DFT results

Al1 As2 Cs1 K2 in Ibam; r2SCAN+rVV10 shifted to the HSE06 gap; refractive index at 589 nm for light polarized along a: 3.09; refractive index along the b axis at 589 nm: 2.96; refractive index nc at 589 nm: 2.97
Br6 Pd1 Zn1 in C2/m; r2SCAN+rVV10; E_above_hull: 64 meV atom⁻¹; cohesive energy of the solid: 2.37 eV/atom; D_calc: 4.38 g cm⁻³